Computed values

crystal, space group, theory, remark, K0 [GPa]
Sr3Sc2Ag2O5Se2, I4/mmm, MACE-MPA-0 (machine-learned potential), -, 78
HfZr2MoN4, P2/m, PET-OMat-S (machine-learned potential), -, 257
BaS2O6, R3, rVV10, -, 7
HfZr3Sn2N2, P3m1, DFT-PBEsol, -, 154
MgPd3Ag2, P-3m1, DFT-PBEsol, -, 140
Ba2In2O5, P4/mmm, SevenNet-l3i5 (machine-learned potential), -, 93
Rb2ZnCl4, I4/mmm, DFT-PBEsol, -, 22
half-Heusler MgPtSn, -, HSE12, -, 102
CaPd7, Fm-3m, DFT-HSE06, -, 136
Cu2PtIn, I4/mmm, DFT-PBEsol, -, 163
Ti2VSi6, C222, PET-OMat-S (machine-learned potential), -, 151
BaZnIn, C2/m, DFT-PBEsol, -, 31
Ni4ZnAs3, P-6m2, PET-OMat-S (machine-learned potential), -, 127
VFeIrPt, Pmmm, DFT-PBEsol, doubtful, 250
HgZn3Se2Te2, P3m1, PET-MAD-S 1.6 (machine-learned potential), -, 49
CsK2P, Fm-3m, AFQMC, -, 21
YPdZn, Cmcm, PET-OMAD-S (machine-learned potential), -, 96
Al3BP3As, Pmm2, DFT-PBEsol, -, 93
MgAu2Al, P4/mmm, DFT-PBEsol, -, 116
YPtAs, P6_3mc, DFT-PBEsol, -, 120
Rb2NaMgF6, Fm-3m, PET-MAD-S 1.6 (machine-learned potential), -, 42
MgHgS2, P3m1, DFT-PBEsol, -, 58
LaScZn4, P6/mmm, DFT-PBEsol, -, 75
Ni5PtB6, Cm, DFT-PBEsol, -, 211
HfCuZn2, F-43m, DFT-PBEsol, -, 131
MgTiF6, Fm-3m, SOGGA, -, 83
Zn3Al, Cmmm, PET-MAD-S 1.6 (machine-learned potential), -, 73
Ir2As2TeSe, P2_1, PET-OMat-S (machine-learned potential), -, 141
Ti2TaSb, P4/mmm, MACE-MPA-0 (machine-learned potential), -, 134
Mg2IrCuN2, Pmmm, MACE-MPA-0 (machine-learned potential), -, 129
Cs6OSe2, P-3m1, DFT-PBEsol, -, 17
SrPd2P4, I4/mmm, DFT-HSE06, -, 99